crystal, space group, method, m*_DOS (electrons) [m_e], effective density of states at the conduction band edge at 300 K [per cm³], splitting between the lowest and second-lowest conduction bands [eV], hole effective mass [m_e], hole DOS mass m_dh [m_e], 300 K effective density of valence-band states N_V [per cm³]
BaGeF4, P4/nmm, r2SCAN+rVV10, 1.8, 6e+19, 0.00, 2.5, 6.6, 4.3e+20